r²SCAN+D3(BJ) gives monoclinic VCu₂Te₃S [Cm, no. 8] a density of 5.514 g/cm³, a mean distance to the nearest neighbour of 2.339 Å, a lattice constant a of 8.111 Å, a lattice constant b of 7.803 Å, a lattice constant c of 5.668 Å and a β of the conventional cell of 95.53 °. DFT-r2SCAN predicts that orthorhombic ordered Nb₀.₅Ta₀.₅ [Cmmm, no. 65] has a density of 12.61 g/cm³, a mean distance to the nearest neighbour of 2.856 Å, a lattice constant a of 3.302 Å, a lattice constant b of 4.662 Å, a lattice constant c of 4.687 Å and a mean distance from the Ta site to its 8 nearest neighbours of 2.862 Å. DFT-PBEsol predicts that monoclinic PtGeSTe [C2/m, no. 12] has a density of 8.640 g/cm³, a mean distance to the nearest neighbour of 2.470 Å, a lattice constant a of 7.419 Å, a lattice constant b of 3.719 Å, a lattice constant c of 12.19 Å and a β of the conventional cell of 102.4 °. DFT-r2SCAN predicts that rhombohedral BiYO₃ [R3̄, no. 148] has a density of 7.428 g/cm³, a mean distance to the nearest neighbour of 2.237 Å, a lattice constant a of 6.026 Å, a lattice constant c of 14.75 Å and a mean distance from the Y site to its 6 nearest neighbours of 2.294 Å. DFT-r2SCAN predicts that trigonal YCdRbF₆ [P312, no. 149] has a density of 3.704 g/cm³, a mean distance to the nearest neighbour of 2.262 Å, a lattice constant a of 6.012 Å and a mean distance from the Y site to its 6 nearest neighbours of 2.182 Å. HSE06+D3 predicts that hexagonal ordered Ga₀.₅Al₀.₅S [P6̄m2, no. 187] has a density of 3.031 g/cm³, a mean distance to the nearest neighbour of 2.314 Å, a lattice constant a of 3.565 Å, a lattice constant c of 16.01 Å and a mean distance from the S site to its 3 nearest neighbours of 2.314 Å. DFT-PBEsol gives W3RuN4 [P-3m1] a density of 14.81 g/cm³, a mean distance to the nearest neighbour of 2.138 Å, a lattice constant a of 2.840 Å, a lattice constant c of 11.37 Å and a mean distance from the W site to its 6 nearest neighbours of 2.150 Å. DFT-HSE06 predicts that CaAg2SiSTe3 [Cm] has a density of 4.838 g/cm³, a mean distance to the nearest neighbour of 2.459 Å, a lattice constant a of 9.440 Å, a lattice constant b of 9.204 Å, a lattice constant c of 7.137 Å and a β of the conventional cell of 129.3 °.